Simulation summary

We ran BEEF-vdW on rhombohedral silver tantalum chloride AgTaCl₆ [R-3] ((0001)-plane biaxial strain: -0.75%) and found that its lowest ω_opt(Γ) (< 0 if imaginary) is 34.01 1/cm. We ran DFT-LDA on rhombohedral SnGeO₃ [R-3] and found that its calculated lowest direct bandgap is 2.780 eV. We ran mBEEF on orthorhombic intermetallic Ni₂CuAl₃ [Cmmm] and found that its N(E) within ~0.2 eV of EF is 0.257 states/eV per atom. We ran LAK on tetragonal silver mercury gallium selenide AgHg₂GaSe₄ [I-42m] (remark: doubtful: it includes the strain energy of another functional's geometry) and found that its formation energy from the elements is -0.3 eV atom⁻¹.